Simulation summary

TaFeIr2 in No. 119 by GGA-PBEsol (remark: not the ground state) => net magnetization 0.17 μB per atom